Simulation summary

DFT (LDA) predicts that intermetallic MgSc₂Rh (P4/mmm) (remark: doubtful: it includes the strain energy of another functional's geometry) has an energy of formation of -0.51 eV per atom.